Calculated properties

| compound | symmetry | case | theory | remark | result |
|---|---|---|---|---|---|
| Ti-Fe-Au compound TiFe4Au | F-43m, no. 216 | Sc_{Ti}, 1 of 4 replaced | MS-B86bl | doubtful | electronic density of states near the Fermi level (within about 0.4 eV) 0.769 states/eV per atom; spin polarisation of the electronic states near the Fermi level -47.34 %; total spin moment per cell 35.33 μ_B; largest atomic spin magnetic moment 2.480 μ_B |
| palladium nickel selenide (PdNi5Se8) | I-4m2, no. 119 | V_{Se} (q = 0) (next to 4 Ni), 28-atom simulation cell | OFR2 | - | electronic density of states near the Fermi level (within about 0.4 eV) 0.580 states/eV per atom |
| Ir-Co compound IrCo4 | I4/m, no. 87 | (101) facet, 8.9 Å thick film | SCAN+rVV10 | - | WF 4.79 eV |
| yttrium gallium telluride (Y6GaTe5) | C2/m, no. 12 | La_{Y} (site 1 of 2), 1 of 18 replaced | r2SCAN | - | length of lattice vector a 7.549 Å; unit-cell parameter b 13.09 Å; c-axis length 7.544 Å; mean dopant–neighbour distance over the 6 closest atoms 3.191 Å; atomic volume change ΔΩ/Ω_0 0.877 % |
| GaTaO4 | C2/m | (100) surface, 6.0 Å film | HSE06 | - | mean distance to the closest neighbouring atom 1.862 Å; separation of the film's two opposite outermost atomic planes 5.928 Å; minimum atomic pair distance r_min 1.748 Å |
| cesium palladium hydride (Cs3PdH5) | P4/mbm, no. 127 | V_{H} (q = 0) (6-fold site), 36-atom simulation cell | r2SCAN | - | total spin moment per cell 1 μ_B; largest atomic spin magnetic moment 0.026 μ_B |
| Nb2SeTe7W2 | P3m1, no. 156 | Bi_{Te} (site 6 of 7), 1 of 21 replaced | HSE06 | - | electronic density of states near the Fermi level (within about 0.4 eV) 0.358 states/eV per atom |
| gallium(II) oxide | Immm, no. 71 | (010) facet, 9.9 Å thick film | HISS | - | conduction band minimum below the vacuum level 2.34 eV |